We ran PBEsol on the band of the twist of CH2 bonded to C and Ru (mixed with the rock of CH2 bonded to C and Ru; 2 modes per cell) at the reacting site after the step O-H* + Ru(EtCp)(dmpd) → O-Ru(dmpd)* + EtCpH (dmpd = 2,4-dimethylpentadienyl) on α-cristobalite SiO2(101) surface with 4.9 single silanol groups per nm² (supercell cross-section 1.6 nm²) (remark: not checked against measurements; the product may have lower forms; rough, from few k-points) and found that its I_IR per cell (in-plane, x + y) is 7.7 km/mol.